PBEsol+D3(BJ) run on Au2Ag3Zn6, (001) film, about 10 Å thick (on the ordered crystal's own axes), with Hg for the outermost Au finished: theoretical band gap = 0.0 eV